the reaction Al(CH3CH(CH2)CH3)3Cl* + RuCl(CO)3* → Al(CH3CH(CH2)CH3)2Cl* + Ru(CH3CH(CH2)CH3)Cl(CO)3* on Al-terminated RuAl(100) by harmonic transition-state theory on RPBE//rev-vdW-DF2 (remark: a much lower path may exist) -> log10 of the forward rate coefficient in s⁻¹ per surface site at 200 °C, for unit coverages of the reactants -7.9, log10 of the forward rate coefficient in s⁻¹ per surface site at 300 °C, for unit coverages of the reactants -4.2, log10 of the forward rate coefficient in s⁻¹ per surface site at 400 °C, for unit coverages of the reactants -1.7, lg(k$_{rev}$/s⁻¹) at 300 °C, site-normalised, unit coverages -0.1
the reaction SiF4* → SiF3* + F* on Ni/Si-terminated NiSi(010) (axes b < a < c) by rev-vdW-DF2 -> transition-state Si–F bond length for the bond being broken 1.71 Å, imaginary frequency of the transition state (magnitude, rigid slab) 129 cm-1, Bader charge on the adsorbate in the transition state (net) -0.41 e, ZPE correction to E$_{a}$,fwd -0.04 eV
isolated system of one neutral rhenium atom and one neutral bismuth atom, lowest electronic state found, classical scattering by the repulsive part of the potential, by centre-of-mass energy by scalar-relativistic ωB97M-V (remark: not checked against measurements) -> σ$_{MT}$(E = 100 eV) 6.15 Å², σ$_{MT}$(E = 300 eV) 4.01 Å², σ$_{MT}$(E = 1000 eV) 2.35 Å², σ$_{MT}$(E = 3000 eV) 1.36 Å²
O vacancy in amorphous Ga–Zn–O with a cation ratio Ga:Zn of 5:1, 174-atom sample no. 4 by r2SCAN + transition-state theory (remark: a learned potential made the glass; not checked against measurements) -> log10(D [cm²/s]) (q = +2, T = 100 °C) -21.2, log10(D [cm²/s]) (q = +2, T = 200 °C) -17.0, log10(D [cm²/s]) (q = +2, T = 300 °C) -14.2, log10(D [cm²/s]) (q = +2, T = 400 °C) -12.3
4H-SiC (P63mc), P on Si's site next to interstitial C, 4H polytype, charge -1, C1 but nearly Cs symmetry, local vibrational mode: the 3rd highest of 3, in a phonon gap by RPBE at r2SCAN's lattice (remark: its lab check passed, but had no case like this) -> harmonic frequency 651 cm-1
low-density a-InGaZnO$_{4}$ (ρ = 4.75 g/cm³), In atom (neighbours O at 2.05, 2.12, 2.16 and 2.24 Å; nearest metal Ga at 2.98 Å; 1.83 Å from the defect) with the most spin in its sphere at an O vacancy (charge +1; the missing O was bonded to 3 In; nearest metals In at 1.8 Å, In at 2.0 Å, In at 2.2 Å, Zn at 3.2 Å and Zn at 3.4 Å) by LAK on r2SCAN geometries (remark: a learned potential made the glass; this form is never the stable one in HSE06) -> spin-up minus spin-down s-electron count in the atomic PAW sphere 0.082 electrons, on-site p spin magnetisation within the PAW radius 0.085 electrons, atomic d spin population ρ$_{d}$ within the PAW radius 0.003 electrons
amorphous SiO$_{2}$ surface with an OH density of 4.1 nm⁻², reaction O-H* + HfCp(NMe2)3 → O-Hf(C5H5)(NMe2)2* + HNMe2 (HfCp(NMe2)3 = (cyclopentadienyl)tris(dimethylamido)hafnium) at a full inhibitor layer of 2,2,6,6-tetramethyl-3,5-heptanedione (enol) (bound by Hthd + OH* → C11H19O2* + H2O; 1.4 per nm²), 1.45 nm² cell by ωB97M-V//r2SCAN+rVV10 (remark: not checked against measurements; one patch of a glass that a learned potential made; the reference layer relaxed to a lower form; the slab has a lower form) -> transition-state energy relative to the separated reactants 0.08 eV, surface reaction barrier starting from the adsorbed state 1.15 eV, inhibitor-induced shift in transition-state energy (inhibited minus uninhibited surface, each at its best site) 1.79 eV, reaction energy to the adsorbed products, relative to the separated reactants -0.35 eV, reaction energy from the separated reactants to the separated products -0.57 eV
Si(100) (2×1) reconstructed surface with every dimer atom capped by one H, reaction Si-H* + HfCp2Cl2 → Si-Hf(C5H5)Cl2* + CpH (HfCp2Cl2 = dichlorobis(cyclopentadienyl)hafnium), 1.18 nm² cell, gas at 10 Pa by transition-state theory on HSE06-D3(BJ)//r2SCAN+rVV10 (remark: r2SCAN+rVV10 missed its lab check on sticking probabilities; with estimated vibrations) -> log10 of the net rate per site in s⁻¹ at 150 °C, for this reaction in the absence of competing ones -18.2, log10 of the net rate per site in s⁻¹ at 250 °C, for this reaction in the absence of competing ones -15.1, log10 of the net rate per site in s⁻¹ at 350 °C, for this reaction in the absence of competing ones -12.9, log10 of the net rate per site in s⁻¹ at 450 °C, for this reaction in the absence of competing ones -11.3
gas-phase reaction Ru(C6H6) + Si(NH2)4 → RuH(NHSi(NH2)3)(C6H6), second reactant: a molecular model of an amino group; surface modeled: silicon nitride by r2SCAN-D4//ωB97X-D3(BJ) (ωB97X-V for some structures) (remark: not checked against measurements; the new group bends back onto the metal, which a surface may not allow) -> enthalpy change from reactants to products at 298 K -221.4 kJ mol⁻¹
PbF$_{2}$(111) in the β phase, reaction Pb* + 2 F* + 2 Hhfac(g) → Pb vacancy + Pb(hfac)2(g) + 2 HF(g) at a top Pb atom (originally bonded to 7 F), 1.35 nm² cell by HSE06-D3(BJ)//r2SCAN+rVV10 (remark: r2SCAN+rVV10 missed its lab check on which materials etch; the vacancy's form may be peculiar to r2SCAN+rVV10) -> overall reaction energy, normalised to the number of atoms removed 2.45 eV
zinc-blende InP (F-43m), oxygen–vacancy complex (O$_{\mathrm{P}}$–V$_{\mathrm{In}}$), charge -2, atom: P with 3 In at 2.52 to 2.53 Å, 2.2 Å from the defect by PBEsol ΔSCF on r2SCAN geometries (remark: such values missed their lab check, which had only other elements; one k-point can split like atoms by about 0.3 eV) -> change in phosphorus 2p binding energy from its perfect-crystal value -0.95 eV
gaseous SbEt3 by PBE0-D3(BJ) -> Sb-C internuclear separation (center-ligand) 2.174 Å, intrinsic atomic orbital (IAO) charge of the central Sb atom 0.68 e, QTAIM atomic charge q(Sb) at the central atom 1.02 e